Relaxed structures from a DFT study of these cases:
- cleavage on the (0001) plane of Zr (P63/mmc)
- the (0001) surface of Zr (P63/mmc); cut between atomic planes 2.58 Å apart

They can include metastable forms, forms that only their symmetry keeps from distorting, and reference structures, such as a clean host or a free molecule. Many lattices were held, and may come from another functional. Learned potentials proposed many of the starting structures, and made any amorphous part.

A slab (6 Zr atoms), relaxed in r2SCAN with the first 2 atoms held:
6
Lattice="3.2463 0 0 1.6231 2.8114 0 0 0 25.4" pbc="T T F"
Zr 3.246 1.874 11.403
Zr 1.623 0.937 13.979
Zr 3.246 1.874 6.358
Zr 1.623 0.937 8.769
Zr 3.246 1.874 16.612
Zr 1.623 0.937 19.023

A slab (6 Zr atoms, net moment 1.8 μB), relaxed in r2SCAN with the first 2 atoms held:
6
Lattice="3.2463 0 0 1.6231 2.8114 0 0 0 25.4" pbc="T T F"
Zr 3.246 1.874 11.403
Zr 1.623 0.937 13.979
Zr 3.228 1.873 6.327
Zr 1.603 0.942 8.774
Zr 3.234 1.874 16.607
Zr 1.612 0.938 19.053
